Simulation summary

Formula  Symmetry  Functional  Remark  Energy of mixing from ZnSnP2 and ZnSnSb2 in the R3m structure [meV/atom]
monoclinic PSb5Sn3Zn3  Cm, no. 8  DFT-HSE06  doubtful: it includes the strain energy of another functional's geometry  -1.700